At the DFT (r2SCAN) level, substitutional Cl on Si sites at the (113) twin boundary of C54-TiSi2 (substituting on the most compressed Si site, one solute atom per 0.72 nm², with a the shortest axis and c the longest) (remark: not checked against measurements) shows a segregation energy from a substitutional site in bulk TiSi2 (negative if bound) of -0.30 eV.